Simulation summary

compound & space group & case & method & remark & formation energy [eV atom⁻¹] & measured \\
\hline
W₂HfN₃ & P2/m & - & r2SCAN meta-GGA & doubtful & -0.52 & - \\
Zn₂HgSeTe₂ & P3m1 & - & PET-OMAD-S (machine-learned potential) & - & -0.35 & - \\
Zn₂MgO₃ & P3m1 & P3m1-type order, 33% pairs of dissimilar atoms & SevenNet-0+D3(BJ) (machine-learned potential) & - & -1.90 & - \\
PtPdNi2Si4 & Pm & - & GGA-PBE & - & -0.55 & - \\
Cd₂Cs₂I₃Br₃ & R3̄m & - & SevenNet-0 (machine-learned potential) & - & -1.22 & - \\
CdZnSeTe & Pmm2 & - & PET-OMat-S+D3(BJ) (machine-learned potential) & - & -0.46 & - \\
magnesium peroxide (MgO₂) & R3̄m & - & RPBE & - & -1.49 & MgO2 (Pa-3): formation enthalpy -148.9 kcal/mol, or -2.152 eV/atom (298 K) \\
CaC2-III & C2/m & - & r2SCAN+D4 & doubtful: it includes the strain energy of another functional's geometry & -0.19 & CaC2 (C11, I4/mmm): formation enthalpy -59.8 kJ/mol (298 K) \\
FeWN2 & P-6m2 & - & DFT-LDA & doubtful: it includes the strain energy of another functional's geometry & -0.59 & - \\
LiAu & P6₃/mmc & - & PET-OMAD-S (machine-learned potential) & - & -0.30 & - \\
PbHf₂Si & Pmn2₁ & - & PET-OMat-S (machine-learned potential) & - & -0.18 & - \\
Hf2V2N3 & R3m & - & TPSS & doubtful: it includes the strain energy of another functional's geometry & -1.24 & - \\
CuNi₂Co & P2/m & - & GGA-PBEsol & - & 0.08 & - \\
RhCoBO₄ & Pnma & - & PBE+U & - & -1.79 & - \\
ZnHg₂N₂ & I4/mmm & - & GGA-PBEsol & - & 0.85 & - \\
Zr₃Hf₂O₁₀ & C2/m & - & GGA-PBEsol & - & -3.56 & - \\